First-principles data

Cu2O(100) with a bridging OH density of 5.6 nm⁻², as a model of the native oxide on Cu, reaction Ru(EtCp)2 → C14H17Ru* + H* (by C-H scission, and then H2O leaves to the gas; Ru(EtCp)2 = bis(ethylcyclopentadienyl)ruthenium) at a full inhibitor layer of (dimethylamino)trimethylsilane (bound by SiMe3(NMe2) + H* → SiC3H9* + C2H7N; 2.8 per nm²), less one molecule per cell,, cell footprint 1.43 nm², gas pressure set to 10 Pa; transition-state theory on HSE06-D3(BJ)//r2SCAN+rVV10 (remark: not checked against measurements; from a constrained structure, not a true saddle; the highest top is that of the by-product's leaving; the true top may be higher; with estimated vibrations); Arrhenius activation energy for reaction from the adsorbed state (250 °C) 1.85 eV; log10 k_fwd (k_fwd in s⁻¹, adsorbed reactant) at 250 °C -4.8; log10 of the reactive uptake coefficient at 250 °C -14.8
amorphous Si3N4 surface with 4.3 NH2 nm⁻² and 4.3 NH nm⁻², reaction N-H* + Hf(NEtMe)4 → N-Hf(NEtMe)3* + HNEtMe (Hf(NEtMe)4 = tetrakis(ethylmethylamido)hafnium) at a full inhibitor layer of butanal (bound by butanal → C4H8O*; 0.9 per nm²), cell footprint 1.16 nm², gas pressure set to 10 Pa; transition-state theory on rev-vdW-DF2//r2SCAN+rVV10 (remark: not checked against measurements; crowded by its periodic images; its edge-sharing tetrahedra may be unusually reactive; one patch of a glass that a learned potential made; the slab has a lower form; with estimated vibrations); Arrhenius activation energy for reaction from the adsorbed state (250 °C) 0.61 eV; log10 k_fwd (k_fwd in s⁻¹, adsorbed reactant) at 250 °C 5.2
hydroxylated (-111) surface of monoclinic ZrO2, with 4.5 bridging OH groups per nm², reaction O-H* + MoCp2H2 → O-MoH2(C5H5)* + CpH (MoCp2H2 = bis(cyclopentadienyl)dihydridomolybdenum), cell footprint 1.33 nm², gas pressure set to 10 Pa; transition-state theory on rev-vdW-DF2//r2SCAN+rVV10 (remark: this method missed its lab check on sticking probabilities; includes a rearrangement of the surface); Arrhenius activation energy for reaction from the adsorbed state (250 °C) 1.43 eV; log10 k_fwd (k_fwd in s⁻¹, adsorbed reactant) at 250 °C -1.1
amorphous SiO2 with 4.1 OH per nm², reaction O-H* + SiH3Cl → O-SiH3* + HCl, 1.45 nm² cell, gas at 10 Pa; transition-state theory on r2SCAN+rVV10 (remark: this method missed its lab check on sticking probabilities; one patch of a glass that a learned potential made; the adsorbed and transition states count from slightly different forms of the surface; the reference surface relaxed to a lower form; the slab has a lower form); Arrhenius activation energy for reaction from the adsorbed state (250 °C) 0.96 eV; log10 of the first-order pre-exponential factor for reaction of the adsorbed species in s⁻¹ at 250 °C 11.3; log10 k_fwd (k_fwd in s⁻¹, adsorbed reactant) at 250 °C 2.1
amorphous Al2O3 with 7.2 OH per nm², reaction O-H* + Mo(PhEt)2 → O-Mo(PhEt)(PhEt·H)* (Mo(PhEt)2 = bis(ethylbenzene)molybdenum) at a full inhibitor layer of bis(dimethylamino)dimethylsilane (bound by SiMe2(NMe2)2 + H* → SiC4H12N* + C2H7N; 1.8 per nm²), less one molecule per cell,, 1.11 nm² cell, gas at 10 Pa; transition-state theory on rev-vdW-DF2//r2SCAN+rVV10 (remark: not checked against measurements; an unconfirmed saddle; crowded by its periodic images; one patch of a glass that a learned potential made; the slab has a lower form; with estimated vibrations); Arrhenius activation energy for reaction from the adsorbed state (250 °C) 1.53 eV; log10 k_fwd (k_fwd in s⁻¹, adsorbed reactant) at 250 °C -2.5; log10 of the forward rate per site in s⁻¹ at 250 °C, ignoring the reverse reaction -6.8
clean TiN(100) surface, reaction iPrOH → OiPr* + H* (by O-H scission, with the H going to the surface's N; iPrOH = isopropanol), cell footprint 1.16 nm², gas pressure set to 10 Pa; transition-state theory on optB88-vdW//r2SCAN+rVV10 (remark: r2SCAN+rVV10 missed its lab check on sticking probabilities; its electronic state is in doubt); Arrhenius activation energy for reaction from the adsorbed state (250 °C) 0.25 eV; log10 k_fwd (k_fwd in s⁻¹, adsorbed reactant) at 250 °C 10.3; log10 k_r (reverse reaction, k_r in s⁻¹) at 250 °C 10.8; log10 of the forward rate per site in s⁻¹ at 250 °C, ignoring the reverse reaction 4.5
Ru(0001) (clean surface), reaction Ru(dmpd)2 → C14H21Ru* + H* (by C-H scission; Ru(dmpd)2 = bis(2,4-dimethylpentadienyl)ruthenium) at a full inhibitor layer of butanethiol (bound by BuSH → C4H9S* + ½ H2; 5.7 per nm²), cell footprint 1.57 nm², gas pressure set to 10 Pa; transition-state theory on r2SCAN+rVV10 (remark: not checked against measurements; a surface atom is drawn up, over an unknown barrier; from a constrained structure, not a true saddle; with estimated vibrations); Arrhenius activation energy for reaction from the adsorbed state (250 °C) 5.95 eV; log10 of the first-order pre-exponential factor for reaction of the adsorbed species in s⁻¹ at 250 °C 12.3; log10 k_fwd (k_fwd in s⁻¹, adsorbed reactant) at 250 °C -45.0; log10 of the reactive uptake coefficient at 250 °C -59.7
w-CoO(0001) with a bridging OH density of 5.7 × 10¹⁴ cm⁻² (Co native oxide model), reaction [C2H3O2]* + Hf(NMe2)4 → NMe2* + [C2H3O2]Hf(NMe2)3* (Hf(NMe2)4 = tetrakis(dimethylamido)hafnium) at a full inhibitor layer of acetic acid (bound by AcOH + OH* → C2H3O2* + H2O; 5.7 per nm²), cell footprint 1.40 nm², gas pressure set to 10 Pa; transition-state theory on rev-vdW-DF2//r2SCAN+rVV10 (remark: not checked against measurements; an unconfirmed saddle; this method nearly closes the oxide's gap; with estimated vibrations); Arrhenius activation energy for reaction from the adsorbed state (250 °C) 1.70 eV; log10 k_fwd (k_fwd in s⁻¹, adsorbed reactant) at 250 °C -6.5; log10 k_r (reverse reaction, k_r in s⁻¹) at 250 °C 3.0; log10 of the forward rate per site in s⁻¹ at 250 °C, ignoring the reverse reaction -18.8
H-covered Si0.5Ge0.5(100)-(2×1) in which both atoms of every dimer carry one H each, reaction Si-H* + HfCl4 → Si-Cl* + HfHCl3, cell footprint 1.22 nm², gas pressure set to 10 Pa; transition-state theory on optB88-vdW//r2SCAN+rVV10 (remark: r2SCAN+rVV10 missed its lab check on sticking probabilities; one random arrangement of the alloy); Arrhenius activation energy for reaction from the adsorbed state (250 °C) 1.12 eV; log10 k_fwd (k_fwd in s⁻¹, adsorbed reactant) at 250 °C 1.3; log10 k_r (reverse reaction, k_r in s⁻¹) at 250 °C 11.1; log10 of the reactive uptake coefficient at 250 °C -10.3
Cu(111) (clean surface), reaction RuO4 → RuO3* + O* at a full inhibitor layer of butanoic acid (bound by nPrCOOH → C4H7O2* + ½ H2; 6.1 per nm²), less one molecule per cell,, cell footprint 1.48 nm², gas pressure set to 10 Pa; transition-state theory on optB88-vdW//r2SCAN+rVV10 (remark: not checked against measurements; from a constrained structure, not a true saddle; the adsorbed precursor is ionized, so this holds only at about one per cell; the inhibitors move aside, over an unknown barrier; the rate leaves out the wait in a deeper state, so may be far too fast; the top may be a constrained point on the way into the layer; with estimated vibrations); Arrhenius activation energy for reaction from the adsorbed state (250 °C) 0.29 eV; log10 k_fwd (k_fwd in s⁻¹, adsorbed reactant) at 250 °C 9.2
model native oxide of W: a-WO3, 4.1 OH nm⁻², reaction O-H* + Hf(NMe2)4 → O-Hf(NMe2)3* + HNMe2 (Hf(NMe2)4 = tetrakis(dimethylamido)hafnium) at a full inhibitor layer of acetic acid (bound by AcOH + OH* → C2H3O2* + H2O; 3.4 per nm²), less one molecule per cell,, cell footprint 1.46 nm², gas pressure set to 10 Pa; transition-state theory on HSE06-D3(BJ)//r2SCAN+rVV10 (remark: not checked against measurements; from a constrained structure, not a true saddle; its electronic state is in doubt; may be too low, as electrons probably enter the slab's coarsely sampled conduction band; one patch of a glass that a learned potential made; the constraint may raise the top; with estimated vibrations); Arrhenius activation energy for reaction from the adsorbed state (250 °C) 1.10 eV; log10 k_fwd (k_fwd in s⁻¹, adsorbed reactant) at 250 °C 2.6; log10 k_r (reverse reaction, k_r in s⁻¹) at 250 °C 2.4; log10 of the reactive uptake coefficient at 250 °C -6.7
amorphous HfO2 with 6.7 OH per nm², reaction [C6H5N]H* + Hf(NMe2)4 → [C6H5N]Hf(NMe2)3* + HNMe2 (Hf(NMe2)4 = tetrakis(dimethylamido)hafnium) at a full inhibitor layer of aniline (bound by aniline + OH* → C6H6N* + H2O; 4.2 per nm²), 1.19 nm² cell, gas at 10 Pa; transition-state theory on HSE06-D3(BJ)//r2SCAN+rVV10 (remark: not checked against measurements; a higher saddle may lie on the way; an unconfirmed saddle; one patch of a glass that a learned potential made; with estimated vibrations); Arrhenius activation energy for reaction from the adsorbed state (250 °C) 1.89 eV; log10 k_fwd (k_fwd in s⁻¹, adsorbed reactant) at 250 °C -9.2; log10 of the reactive uptake coefficient at 250 °C -21.7
Mo(110) (clean surface), reaction InMe3 → InMe2* + Me* (InMe3 = trimethylindium) at a full inhibitor layer of butanethiol (bound by BuSH → C4H9S* + ½ H2; 5.9 per nm²), less one molecule per cell,, cell footprint 1.54 nm², gas pressure set to 10 Pa; transition-state theory on optB88-vdW//r2SCAN+rVV10 (remark: not checked against measurements; from a constrained structure, not a true saddle; the inhibitors move aside, over an unknown barrier; the top may be a constrained point on the way into the layer; with estimated vibrations); Arrhenius activation energy for reaction from the adsorbed state (250 °C) 0.71 eV; log10 k_fwd (k_fwd in s⁻¹, adsorbed reactant) at 250 °C 4.2; log10 of the reactive uptake coefficient at 250 °C -7.6
W(110) (clean surface), reaction [C2H3O2]* + WCl5 → Cl* + [C2H3O2]WCl4* at a full inhibitor layer of acetic acid (bound by AcOH → C2H3O2* + ½ H2; 7.4 per nm²), cell footprint 1.48 nm², gas pressure set to 10 Pa; transition-state theory on r2SCAN+rVV10 (remark: not checked against measurements; from a constrained structure, not a true saddle; the adsorbed precursor is ionized, so this holds only at about one per cell; with estimated vibrations); Arrhenius activation energy for reaction from the adsorbed state (400 °C) 4.05 eV; log10 of the first-order pre-exponential factor for reaction of the adsorbed species in s⁻¹ at 400 °C 12.6; log10 k_fwd (k_fwd in s⁻¹, adsorbed reactant) at 400 °C -17.7
amorphous TiO2 with 4.1 OH per nm², reaction OH* + BuSH → SBu* + H2O (BuSH = butanethiol), 1.46 nm² cell, gas at 10 Pa; transition-state theory on HSE06-D3(BJ)//r2SCAN+rVV10 (remark: r2SCAN+rVV10 missed its lab check on sticking probabilities; one patch of a glass that a learned potential made); Arrhenius activation energy for reaction from the adsorbed state (250 °C) 0.35 eV; log10 k_fwd (k_fwd in s⁻¹, adsorbed reactant) at 250 °C 8.5; log10 of the reactive uptake coefficient at 250 °C -1.0
bare C54-TiSi2(001) slab, reaction Ru(tmm)(CO)3 → Ru(CO)3* + tmm* (Ru(tmm)(CO)3 = tricarbonyl(trimethylenemethane)ruthenium) at a full inhibitor layer of butanethiol (bound by BuSH → C4H9S* + H*; 5.1 per nm²), cell footprint 1.57 nm², gas pressure set to 10 Pa; transition-state theory on r2SCAN+rVV10 (remark: not checked against measurements; a surface atom is drawn up, over an unknown barrier; from a constrained structure, not a true saddle; its electronic state is in doubt; other bonds change too; the slab has a lower form; with estimated vibrations); Arrhenius activation energy for reaction from the adsorbed state (250 °C) 3.70 eV; log10 of the first-order pre-exponential factor for reaction of the adsorbed species in s⁻¹ at 250 °C 11.4; log10 k_fwd (k_fwd in s⁻¹, adsorbed reactant) at 250 °C -24.3; log10 of the reactive uptake coefficient at 250 °C -38.8